(100) tetragonal Ca2CuO2Cl2 surface [I4/mmm], 5.7 Å thick
functional: PBEsol
workfunction: 4.72 eV

(001) orthorhombic Hf2ZnC surface [Cmcm], 8.9 Å thick
functional: PBEsol
workfunction: 4.03 eV

(11-20) rhombohedral SrMgPd2 surface [R-3m], 4.5 Å thick
functional: PBEsol
computed energy gap: 0.00 eV

RuCo2CuAl4 [C2/m]
functional: BLYP
electronic density of states near the Fermi level (within about 0.4 eV): 0.409 states/eV per atom

CoNiSi [Pnma], Mg substituting for Co, 1 in 8
functional: r2SCAN
unit-cell parameter a: 5.008 angstrom
b lattice parameter: 3.682 angstrom
c-axis lattice parameter: 7.013 angstrom
mean distance between the dopant and its 13 nearest neighbours: 2.584 angstrom
relative variation of the volume per atom: 2.933 %

NiAs-type SnCu, antimony atom occupying a tin lattice site (Sb(Sn)), on 1 of 16 sublattice sites
functional: AM05
remark: doubtful: it includes the strain energy of another functional's geometry
substitutional energy: 0.11 eV

(110) orthorhombic Fe2CoPtB2 surface [Fmm2], 5.5 Å thick
functional: PBEsol+DMFT
largest persistent d-electron local moment in the paramagnet: 2.539 Bohr magnetons
maximum equal-time d-shell moment: 2.765 Bohr magnetons

Ta2PdSe6 [C2/m], Bi substituting for Se (site 2 of 3), 1 in 18
functional: MS0
electronic density of states near the Fermi level (within about 0.4 eV): 0.267 states/eV per atom